Computed values

* amorphous InGaZnO4, Ga atom (neighbours O at 1.83, 1.84 and 1.92 Å; H at 1.62 Å; nearest metal In at 3.08 Å; 1.62 Å from the defect) at an O vacancy holding two H (charge +2; as one H on metal and a hydroxyl; the missing O was bonded to 2 In and 1 Ga; nearest metals Ga at 1.8 Å, In at 2.1 Å, In at 3.0 Å, Ga at 3.7 Å and Ga at 3.7 Å): HSE06 on r2SCAN geometries (remark: such values missed their lab check; a learned potential made the glass; the sign means little, as η is near 1) quadrupole coupling C_Q of ⁷¹Ga -16.9 MHz, field-gradient asymmetry η 0.97